PBEsol ΔSCF on r²SCAN+rVV10 geometries run on clean cubic TaN(100) in a distorted geometry, N atom (bonded to N, and to 2 Ta of the surface) of intact adsorbed N2, surface coverage 0.65 nm⁻² (remark: its lab check passed, but had no case like this; the thin slab distorts; the surface is metastable, as it has a lower form; the slab is probably too thin, so it may be 0.4 eV off) finished: EB(N 1s) (EF = 0, calibrated to one experimental line) = 398.94 eV, N 1s BE shift from the substrate signal = 0.30 eV
HSE06 ΔSCF on r²SCAN+rVV10 geometries run on amorphous Si2N2O surface bearing 1.7 NH2, 3.4 OH and 3.4 NH nm⁻², surface N atom (bonded to 2 H and Si, and to Hf of the adsorbate; level with the adsorbate-free surface's top heavy atom; one of 2 alike) beside intact adsorbed HfBr4, surface coverage 0.85 nm⁻² (remark: its lab check passed, but had no case like this; one small patch, and a learned potential made the glass; the surface is metastable, as it has a lower form) finished: N 1s binding energy (referenced to the vacuum level of the adsorbate-free surface, calibrated to one measured line) = 404.44 eV, N 1s BE shift from the substrate signal = 2.17 eV
PBEsol ΔSCF on r²SCAN+rVV10 geometries run on amorphous Ta2O5 with 4.7 OH per nm², N atom (in C8H20N2OTa; bonded to 2 C and Ta) of the adsorbed product of the step O-Ta(NtBu)(NEt2)2* + H2O → O-Ta(NtBu)(NEt2)(OH)* + HNEt2 (earlier: Ta(NtBu)(NEt2)3 binds at O-H and loses NEt2 as HNEt2), coverage 0.79 per nm² (remark: its lab check passed, but had no case like this; one small patch, and a learned potential made the glass; the surface is metastable, as it has a lower form; the product may have lower forms) finished: N 1s binding energy (referenced to the vacuum level of the adsorbate-free surface, calibrated to one measured line) = 403.04 eV
HSE06 ΔSCF on r²SCAN+rVV10 geometries run on (0001)-oriented β-Si3N4 with surface concentrations of 6.0 × 10¹⁴ NH2/cm² and 6.0 × 10¹⁴ NH/cm², surface N atom (bonded to 2 H and Si, and to Zr of the adsorbate; 0.1 Å above the adsorbate-free surface's top heavy atom) beside the adsorbed product of the step N-Zr(NEtMe)3* + NH3 → N-Zr(NH2)(NEtMe)2* + HNEtMe (earlier: Zr(NEtMe)4 binds at N-H and loses NEtMe as HNEtMe), surface coverage 0.67 nm⁻² (remark: its lab check passed, but had no case like this; the product may have lower forms) finished: N 1s binding energy (referenced to the vacuum level of the adsorbate-free surface, calibrated to one measured line) = 402.60 eV, N 1s BE shift from the substrate signal = 2.17 eV
r²SCAN ΔSCF on HSE06 geometries run on amorphous Al2O3 on amorphous InGaZnO4, added N atom (bonded to 3 Al at 1.82 to 2.00 Å and 1 In at 2.16 Å; 2.6 Å into the amorphous Al2O3 from the interface) at an O vacancy with added N (charge -1; 2.6 Å into the amorphous Al2O3 from the interface) in a stack (remark: atoms' shifts narrowly missed their lab check; one small model of the interface; includes a wider rearrangement of the stack) finished: core-level N 1s binding energy (on a scale that puts the mean O 1s line of the amorphous Al2O3 at 531 eV, calibrated to one measured line of each element) = 396.13 eV
r²SCAN ΔSCF on r²SCAN+rVV10 geometries run on GaN(0001) with 0.75 ML OH and 0.25 ML H2O together capping every top Ga atom, N atom (in C5H16NSi, which has no bond to the surface; bonded to H, 2 C and Si; donating an H bond to O) of reacted SiMe3(NMe2) (turned into C5H16NSi (with H from the slab, with no bond to the surface)), surface coverage 0.95 nm⁻² (remark: its lab check passed, but had no case like this; the slab has an unscreened polarization field; the surface is metastable, as it has a lower form; the slab's own field lowers the top's lines by roughly 0.2 eV against the substrate's; other products may be lower) finished: N 1s binding energy (referenced to the vacuum level of the adsorbate-free surface, calibrated to one measured line) = 406.22 eV, N 1s BE shift from the substrate signal = 4.01 eV, initial-state N 1s chemical shift referenced to the substrate signal = 2.31 eV
PBEsol ΔSCF on r²SCAN+rVV10 geometries run on hydroxyl-covered monoclinic ZrO2(-111) with a bridging OH density of 4.5 × 10¹⁴ cm⁻², N atom (bonded to 3 C, and to Zr of the surface) of intact adsorbed NEt3, surface coverage 0.75 nm⁻² (remark: its lab check passed, but had no case like this) finished: N 1s binding energy (referenced to the vacuum level of the adsorbate-free surface, calibrated to one measured line) = 404.12 eV
RPBE ΔSCF on r²SCAN+rVV10 geometries run on adsorbate-free Cu(111), N atom (in C6H18N3Sn; bonded to 2 C and Sn; one of 2 alike) of reacted Sn(NMe2)4 (split into C6H18N3Sn (on Cu) and C2H6N (on Cu)), surface coverage 0.67 nm⁻² (remark: its lab check passed, but had no case like this; other products may be lower) finished: EB(N 1s) (EF = 0, calibrated to one experimental line) = 397.52 eV
r²SCAN ΔSCF on r²SCAN+rVV10 geometries run on hydroxyl-covered monoclinic HfO2(001) with a bridging OH density of 7.6 × 10¹⁴ cm⁻², N atom (bonded to 2 C and Hf; one of 2 alike) of intact adsorbed Hf(NMe2)4, surface coverage 0.95 nm⁻² (remark: its lab check passed, but had no case like this; at best metastable, as a reacted form is lower) finished: N 1s binding energy (referenced to the vacuum level of the adsorbate-free surface, calibrated to one measured line) = 402.66 eV
PBEsol ΔSCF on r²SCAN+rVV10 geometries run on AlN(10-10) fully covered with Al-NH2 and N-H groups (one NH2 per top Al, one H per top N), surface N atom (bonded to Al, and to Ta of the adsorbate; accepting 2 H bonds from N; level with the adsorbate-free surface's top heavy atom) beside the adsorbed product of the step N-H* + N-Ta(NH2)4* → (N)2Ta(NH2)3* + NH3 (earlier: TaCl5 binds at N-H and loses Cl as HCl, then NH3 replaces the grafted group's Cl with NH2, releasing HCl (four times)), surface coverage 1.08 nm⁻² (remark: its lab check passed, but had no case like this; one NH2 had gained or lost an atom beforehand, which the equation doesn't show; the product may have lower forms) finished: N 1s binding energy (referenced to the vacuum level of the adsorbate-free surface, calibrated to one measured line) = 400.10 eV, N 1s BE shift from the substrate signal = -0.84 eV
HSE06 ΔSCF on r²SCAN+rVV10 geometries run on ZnO(10-10) (wurtzite), hydroxylated, with 3.0 terminal OH/nm², 3.0 bridging OH/nm² and 3.0 H2O/nm², N atom (in C4H13N2Si; bonded to 2 C and Si) of the adsorbed product of the step O-H* + SiH(NMe2)3 → O-SiH(NMe2)2* + HNMe2, surface coverage 0.75 nm⁻² (remark: its lab check passed, but had no case like this; the product may have lower forms) finished: N 1s binding energy (referenced to the vacuum level of the adsorbate-free surface, calibrated to one measured line) = 403.34 eV
HSE06 ΔSCF on r²SCAN+rVV10 geometries run on hydroxylated α-Al2O3(0001) (15.3 bridging OH/nm²), N atom (bonded to 2 C and Al; accepting an H bond from O; one of 3 alike) of intact adsorbed Al(NMe2)3, surface coverage 0.73 nm⁻² (remark: its lab check passed, but had no case like this) finished: N 1s binding energy (referenced to the vacuum level of the adsorbate-free surface, calibrated to one measured line) = 401.71 eV
HSE06 ΔSCF on r²SCAN+rVV10 geometries run on dried amorphous SiO2 surface with strained, exposed Si and a free OH density of 1.4 nm⁻², N atom (bonded to 2 C and Zr, and to Si of the surface; one of 2 alike) of intact adsorbed Zr(NMe2)4, surface coverage 0.69 nm⁻² (remark: its lab check passed, but had no case like this; one small patch, and a learned potential made the glass; the surface is metastable, as it has a lower form) finished: N 1s binding energy (referenced to the vacuum level of the adsorbate-free surface, calibrated to one measured line) = 405.11 eV
LAK ΔSCF on r²SCAN geometries run on MIM structure with a monoclinic ZrO2(010) dielectric, TiN(001) electrodes and 5.5 × 10¹⁴ cm⁻² of excess O, N atom (bonded to 6 Ti at 2.04 to 2.26 Å; 2.0 Å from the defect's centre; 4.3 Å into the electrode from the electrode's other outer plane) at interstitial H (3.3 Å into the electrode from the electrode's outer plane) in a stack (remark: atoms' shifts narrowly missed their lab check; one small model of the interface; a lower structure may be missing) finished: N 1s core-electron binding energy (CEBE) from the Fermi level, with one-line calibration to experiment = 396.95 eV, N 1s BE shift vs. the mean BE inside the defect-free electrode = -0.16 eV
PBEsol ΔSCF on r²SCAN+rVV10 geometries run on hydroxyl-covered anatase TiO2(001) with a terminal OH density of 4.7 × 10¹⁴ cm⁻², N atom (in C6H16N2Ti; bonded to 2 C and Ti; one of 2 alike) of the adsorbed product of the step O-H* + O-Ti(NEtMe)3* → (O)2Ti(NEtMe)2* + HNEtMe (earlier: Ti(NEtMe)4 binds at O-H and loses NEtMe as HNEtMe), surface coverage 0.78 nm⁻² (remark: its lab check passed, but had no case like this; the real surface's full reconstruction is left out; the product may have lower forms) finished: N 1s binding energy (referenced to the vacuum level of the adsorbate-free surface, calibrated to one measured line) = 403.24 eV
r²SCAN ΔSCF on r²SCAN+rVV10 geometries run on adsorbate-free Ir(111), N atom (bonded to H and 2 C, and to Ir of the surface) of intact adsorbed HNEtMe, surface coverage 0.98 nm⁻² (remark: its lab check passed, but had no case like this) finished: EB(N 1s) (EF = 0, calibrated to one experimental line) = 399.73 eV
PBEsol ΔSCF on r²SCAN+rVV10 geometries run on bare Ge(100) slab with p(2×2) dimer buckling, N atom (in C6H18N3Sn; bonded to 2 C and Sn) of reacted Sn(NMe2)4 (split into C6H18N3Sn (on Ge) and C2H6N (on Ge)), surface coverage 0.78 nm⁻² (remark: its lab check passed, but had no case like this; other products may be lower) finished: N 1s binding energy (referenced to the vacuum level of the adsorbate-free surface, calibrated to one measured line) = 402.75 eV
HSE06 ΔSCF on r²SCAN+rVV10 geometries run on Si(111), with one CH3 on each top Si atom, N atom (in N2O; bonded to N, and to C of the surface) of reacted N2O (turned into CH3N2O (with CH3 from the slab, on Si)), coverage 0.87 per nm² (remark: other products may be lower; less sure, as electrons probably drifted into a level that the hole pulls down) finished: N 1s binding energy (referenced to the vacuum level of the adsorbate-free surface, calibrated to one measured line) = 403.77 eV
LAK ΔSCF on r²SCAN geometries run on a-Al2O3 between two TiN(001) contacts (5.2 extra O/nm²), N atom (bonded to 5 Ti at 2.07 to 2.20 Å; 3.1 Å from the defect's centre; in the electrode's outer plane) at N on O's site (1.9 Å into the amorphous Al2O3 from the electrode's outer plane) in a stack (remark: atoms' shifts narrowly missed their lab check; one small model of the interface; the stack has a lower, rebuilt form) finished: N 1s core-electron binding energy (CEBE) from the Fermi level, with one-line calibration to experiment = 396.33 eV, N 1s BE shift vs. the mean BE inside the defect-free electrode = -0.91 eV
r²SCAN ΔSCF on r²SCAN+rVV10 geometries run on adsorbate-free Pt(111), N atom (in C6H18N3Ti; bonded to 2 C and Ti, and to Pt of the surface; one of 2 alike) of the adsorbed product of the step Ti(NMe2)4 → Ti(NMe2)3* + NMe2*, surface coverage 0.94 nm⁻² (remark: its lab check passed, but had no case like this; the program warned about the relaxation's electronic state; the product may have lower forms) finished: EB(N 1s) (EF = 0, calibrated to one experimental line) = 398.44 eV
r²SCAN ΔSCF on r²SCAN+rVV10 geometries run on adsorbate-free Ta(110), N atom (in H3N2; bonded to H and N, and to 2 Ta of the surface) of the adsorbed product of the step N2H4 → NHNH2* + H* (N2H4 dissociates at a bond to H), surface coverage 0.81 nm⁻² (remark: the product may have lower forms) finished: EB(N 1s) (EF = 0, calibrated to one experimental line) = 399.22 eV
RPBE ΔSCF on r²SCAN+rVV10 geometries run on bare NiSi(010), in the setting Pnma, whose b is the shortest axis, N atom (bonded to 2 C and W, and to Si of the surface; one of 2 alike) of intact adsorbed W(NtBu)2(NMe2)2, coverage 0.44 per nm² (remark: its lab check passed, but had no case like this; the thin slab distorts; the surface is metastable, as it has a lower form; partly dissociated, with a bond stretched by over 18%) finished: EB(N 1s) (EF = 0, calibrated to one experimental line) = 399.19 eV
PBEsol ΔSCF on r²SCAN+rVV10 geometries run on bare W(110), N atom (bonded to 2 C and Hf; one of 2 alike) of intact adsorbed HfCp(NMe2)3, coverage 0.88 per nm² (remark: its lab check passed, but had no case like this; partly dissociated, with a bond stretched by over 18%) finished: EB(N 1s) (EF = 0, calibrated to one experimental line) = 397.95 eV
r²SCAN ΔSCF on r²SCAN+rVV10 geometries run on clean MgO(100) slab, N atom (bonded to C and W, and to Mg of the surface) of intact adsorbed W(NtBu)2(NMe2)2, surface coverage 0.57 nm⁻² (remark: its lab check passed, but had no case like this) finished: N 1s binding energy (referenced to the vacuum level of the adsorbate-free surface, calibrated to one measured line) = 401.95 eV